Relaxed structures from a DFT study of the reaction NbBr5* → NbBr4* + Br* on Si-terminated NbSi2(10-12) precovered with 7.8 Cl per nm²

They can include metastable forms and reference structures, such as a clean host or a free molecule. Learned potentials proposed many of the starting structures, and made any amorphous part.

A slab (Cl12Nb27Si60), relaxed in rev-vdW-DF2 with the first 45 atoms held:
99
Lattice="14.3393 0 0 -4.658 10.7008 0 0 0 27.5" pbc="T T F"
Si 10.837 1.617 6
Si 6.56 2.243 6.037
Si -0.275 5.184 6
Si 9.787 5.81 6.037
Si 2.952 8.751 6
Si -1.325 9.377 6.037
Si 13.782 0.504 6.487
Si 2.67 4.071 6.487
Si 5.897 7.638 6.487
Nb 8.364 0.541 6.881
Si 4.105 1.081 6.863
Nb 11.592 4.108 6.881
Si 7.332 4.648 6.863
Nb 0.479 7.674 6.881
Si 10.559 8.215 6.863
Nb 0.284 2.986 7.313
Nb 3.511 6.553 7.313
Nb 6.738 10.12 7.313
Nb 1.702 0.082 7.744
Nb 4.929 3.648 7.744
Nb 8.156 7.215 7.744
Si 9.119 3.031 7.763
Si -1.993 6.598 7.763
Si 1.234 10.165 7.763
Si 12.238 1.901 8.138
Si 1.126 5.468 8.138
Si 4.353 9.035 8.138
Si 6.803 2.023 8.588
Si 2.526 2.649 8.626
Si 10.03 5.59 8.588
Si 5.753 6.216 8.626
Si -1.082 9.157 8.588
Si 8.981 9.783 8.626
Si 9.748 0.911 9.076
Si -1.364 4.478 9.076
Si 1.863 8.045 9.076
Nb 4.331 0.947 9.47
Si 0.071 1.487 9.451
Nb 7.558 4.514 9.47
Si 3.298 5.054 9.451
Nb 10.785 8.081 9.47
Si 6.525 8.621 9.451
Nb 10.589 3.393 9.901
Nb -0.523 6.96 9.901
Nb 2.704 10.526 9.901
Si 5.067 3.444 10.315
Nb 0.895 4.048 10.333
Si 8.319 7.003 10.307
Nb 4.113 7.627 10.329
Si -2.771 10.579 10.325
Nb 12.006 0.494 10.353
Si 8.185 2.296 10.685
Si 11.432 5.854 10.699
Si 0.327 9.404 10.752
Si 9.236 9.567 11.083
Si 12.85 3.097 11.217
Si 5.955 6.01 11.215
Si 1.695 6.667 11.195
Si 2.718 2.416 11.27
Si 4.956 10.198 11.329
Si 5.733 1.361 11.651
Si 8.946 4.924 11.702
Si -2.091 8.456 11.715
Nb 3.545 4.999 11.949
Nb 0.302 1.341 11.99
Si 10.332 1.86 12.049
Nb 6.797 8.524 11.989
Si -0.747 5.463 12.118
Si 2.486 9.095 12.116
Nb 6.548 3.801 12.385
Nb 9.808 7.38 12.392
Nb 3.358 0.182 12.466
Nb 7.924 0.904 12.881
Si 1.257 4.304 12.884
Nb 11.17 4.42 12.876
Si 4.095 7.508 12.989
Nb 0.152 7.913 13.004
Si 7.449 6.343 13.122
Si 12.342 1.845 13.249
Si -3.693 9.771 13.234
Si 4.189 2.775 13.264
Si 8.226 10.295 13.27
Si 8.838 3.216 13.429
Si -2.341 6.728 13.515
Si 0.96 10.503 13.673
Si 2.12 6.34 13.877
Cl 0.928 2.605 14.183
Si 5.67 8.778 14.233
Cl 6.386 5.145 14.643
Cl 12.367 3.255 14.95
Cl -2.316 10.418 14.899
Cl 4.673 10.615 14.863
Cl 6.545 1.357 15.031
Cl 9.505 4.347 15.124
Cl -1.239 7.205 15.264
Cl 1.197 9.052 15.285
Cl 3.848 2.933 15.351
Cl 2.409 5.981 15.927
Cl 6.236 8.165 16.135
